Zr₂Pd₉Al (P4/mmm) was studied in DFT (r2SCAN), where its density of states within about 0.4 eV of the Fermi energy equals 0.299 states/eV per atom. Within DFT (LDA), a neutral nitrogen vacancy (VN) in Zr₅N₂ (P1̄) (28-atom cell) is found to have a density of states within about 0.4 eV of the Fermi energy of 0.789 states/eV per atom. An indium-for-silicon substitution (InSi) in LaAu₆Si₂ (P4/mmm) (1 in 8) was studied in DFT (PBEsol), where its density of states within about 0.4 eV of the Fermi energy equals 0.336 states/eV per atom. Br substituting for Te in Zr7Te (Fm-3m) (1 in 4) was studied in hybrid DFT (HSE06), where its density of states within about 0.4 eV of the Fermi energy equals 0.952 states/eV per atom. Within DFT (PBEsol), Sn substituting for Zr in Hf3ZrO (R-3m) (1 in 7) is found to have a density of states within about 0.4 eV of the Fermi energy of 0.779 states/eV per atom. Within hybrid DFT (HSE06), a manganese-for-nickel substitution (MnNi) (site 2 of 2) in TiWNi₂Si₂ (P2₁/m) (1 in 8) is found to have a density of states within about 0.4 eV of the Fermi energy of 0.373 states/eV per atom. An aluminum-for-germanium substitution (Al(Ge)) in GeCr₂VSe₆ (R3) (1 in 4) was studied in DFT (r2SCAN), where its density of states within about 0.4 eV of the Fermi energy equals 0.299 states/eV per atom, its spin polarization ratio near the Fermi energy equals 41.85 %, its cell spin magnetic moment equals 31.02 μ_B and its largest on-site spin moment equals 3.077 μ_B. Within AM05, WMo3C2 (P2) is found to have a density of states within about 0.4 eV of the Fermi energy of 0.552 states/eV per atom. A neutral Ti-on-V antisite (site 2 of 2) in TiTaV2O6 (R3) (40-atom cell) was studied in DFT (LDA), where its density of states within about 0.4 eV of the Fermi energy equals 0.555 states/eV per atom, its spin polarization ratio near the Fermi energy equals 23.68 %, its cell spin magnetic moment equals 13.45 μ_B and its largest on-site spin moment equals 1.940 μ_B. Sr2IrRh4Sb3 (P-4m2) was studied in HISS, where its density of states within about 0.4 eV of the Fermi energy equals 0.466 states/eV per atom. An arsenic-for-copper substitution (AsCu) in L12 AuCu₃ (Pm3̄m) (1 in 24) was studied in vdW-DF3-opt2, where its density of states within about 0.4 eV of the Fermi energy equals 0.318 states/eV per atom. Within DFT (r2SCAN), a hydrogen-for-nitrogen substitution (HN) (site 2 of 4) in Ti₇NbN₈ (R3̄m) (4.17% H) is found to have a density of states within about 0.4 eV of the Fermi energy of 0.405 states/eV per atom. A neutral indium vacancy (VIn) in Pd₃Au₂In₂ (R3̄m) (28-atom cell) was studied in hybrid DFT (HSE06), where its density of states within about 0.4 eV of the Fermi energy equals 0.304 states/eV per atom. Within DFT (PBEsol), Sc₄RuPd₂Zn (C2/m) is found to have a density of states within about 0.4 eV of the Fermi energy of 0.603 states/eV per atom. A neutral carbon vacancy (VC) (next to 3 Cr and 3 Ta) in TaCr₃Al₂C₂ (P3m1) (32-atom cell) was studied in HISS, where its density of states within about 0.4 eV of the Fermi energy equals 0.256 states/eV per atom. Neutral hafnium on the gallium site (HfGa) in HfCo₂Ga (Fm3̄m) (32-atom cell) was studied in DFT (r2SCAN), where its density of states within about 0.4 eV of the Fermi energy equals 0.381 states/eV per atom, its spin polarization ratio near the Fermi energy equals 57.85 %, its cell spin magnetic moment equals 9.002 μ_B and its largest on-site spin moment equals 0.838 μ_B. Within DFT (r2SCAN), a copper-for-aluminum substitution (CuAl) in B20 PtAl (1 in 16) is found to have a density of states within about 0.4 eV of the Fermi energy of 0.297 states/eV per atom. A cadmium-for-palladium substitution (CdPd) in RhPdGa (I4mm) (1 in 9) was studied in DFT (PBEsol), where its density of states within about 0.4 eV of the Fermi energy equals 0.624 states/eV per atom. A tungsten-for-niobium substitution (WNb) in NbRh (P4/mmm) (25% W) was studied in hybrid DFT (HSE06), where its density of states within about 0.4 eV of the Fermi energy equals 0.645 states/eV per atom. Within hybrid DFT (HSE06), Mg₆IrPd₂ (P3̄m1) is found to have a density of states within about 0.4 eV of the Fermi energy of 0.297 states/eV per atom. Within hybrid DFT (HSE06), Mg₃CdCu₆Ga₂ (P3m1) is found to have a density of states within about 0.4 eV of the Fermi energy of 0.186 states/eV per atom. A neutral oxygen interstitial defect (Oᵢ) in VMoIr₆ (P6̄m2) (24-atom cell) was studied in DFT (PBEsol), where its density of states within about 0.4 eV of the Fermi energy equals 0.530 states/eV per atom. Neutral molybdenum on the tantalum site (MoTa) in Ti₂TaMo₂ (R3̄m) (35-atom cell) was studied in DFT (r2SCAN), where its density of states within about 0.4 eV of the Fermi energy equals 1.044 states/eV per atom. Within rev-vdW-DF2, Sc5MoN6 (C2/m) is found to have a density of states within about 0.4 eV of the Fermi energy of 0.377 states/eV per atom. Within TASK, Fe₂Au₄Pd₃ (C2/m) is found to have a density of states within about 0.4 eV of the Fermi energy of 0.541 states/eV per atom, a spin polarization ratio near the Fermi energy of -50.59 % and a largest on-site spin moment of 3.614 μ_B. Within DFT (LDA), TaNi₅ (F4̄3m) is found to have a density of states within about 0.4 eV of the Fermi energy of 0.909 states/eV per atom. NbAsSe₅ (P2₁/m) was studied in rev-vdW-DF2, where its density of states within about 0.4 eV of the Fermi energy equals 0.310 states/eV per atom. CoPtO₄ (I4₁md) was studied in mBEEF, where its density of states within about 0.4 eV of the Fermi energy equals 0.456 states/eV per atom, its spin polarization ratio near the Fermi energy equals -36.18 % and its largest on-site spin moment equals 0.240 μ_B. Within DFT (LDA), Sc₄GeTe₃ (Cmmm) is found to have a density of states within about 0.4 eV of the Fermi energy of 0.518 states/eV per atom. B82-Zr₂Al (P6₃/mmc) was studied in revTPSS, where its density of states within about 0.4 eV of the Fermi energy equals 0.942 states/eV per atom. A phosphorus-for-selenium substitution (PSe) (next to 2 Ca and 4 La) in CaLa₃Se₄ (Cmmm) (1 in 16) was studied in DFT (PBEsol), where its density of states within about 0.4 eV of the Fermi energy equals 0.493 states/eV per atom. Zr substituting for Ti in TiPt5P (P4/mmm) (1 in 4) was studied in SCAN+rVV10, where its density of states within about 0.4 eV of the Fermi energy equals 0.504 states/eV per atom.